First-principles data

GGA-PBE gives a neutral phosphorus vacancy (VP) in a sheet of BP (boron phosphide) (calculated in a cell of 32 atoms) a thickness excluding van der Waals radii of 0.000 Å, an avg. 1NN radial relaxation around the defect (+ outward, − inward) of -0.079 Å and a max. displacement of host atoms of 0.079 Å.

GGA-PBEsol predicts that a sheet of HfSSe has an E_vac − E_CBM of 5.10 eV.

DFT-LDA predicts that rhombohedral boron nitride has a hole eff. mass (directional harmonic avg.) of 0.887 m_e.

GGA-PBE gives ordered PbS0.5Se0.25Te0.25 (P2/m) a cell parameter a of 7.601 Å, a lattice parameter b of 4.386 Å and a c lattice constant of 7.602 Å.